With PBEsol, we obtain for ilmenite-type O3SnZn (under uniaxial strain of -3% in the [0001] direction) a volume of 11 Å³ per atom.